First-principles data

Compound, Space group, Case, lab value, Functional, Remark, Result
LuF3, P-3m1, "Zr substituting for Lu, under +1.2% of biaxial strain in the (0001) plane, 1 in 9", -, DFT (PBE), -, calculated energy gap between occupied and unoccupied states 0.000 eV
ordered Al0.75Ga0.25P, P-43m, -, -, GFN1-xTB (tight binding), -, cell volume per atom 22 Å3/atom
TiO2-II, Pbcn, "(010) surface, 8.2 Å film", "TiO2 (rutile, P42/mnm): mean surface energy 2.2 J/m² (surface enthalpy)", DFT (PBE), doubtful: it includes the strain energy of another functional's geometry, surface energy γ 0.8 J/m2
CdI2-type FeI2, -, "two-dimensional crystal, 4-layer-thick film", -, DFT (LDA), -, work function Φ 4.8 eV
(100)-oriented ordered Ga0.5Al0.5As surface, Pmn2_1, 4.1 Å thin film, -, DFT (PBE), -, ionization energy 5.6 eV
PbSrO3, Cmcm, -, -, MACE-MPA-0 (machine-learned potential), -, B0 105 GPa
ordered Ba0.1Sr0.1Ca0.8, P4/m, "neutral H in an interstitial position, 30-atom supercell, referenced to the pure elements", -, DFT (r2SCAN), doubtful: it includes the strain energy of another functional's geometry, ΔEf -0.7 eV
V2PbO6, C2/m, "two-dimensional crystal, layer number N = 1", -, rev-vdW-DF2, -, cleaving energy 0.7 J/m2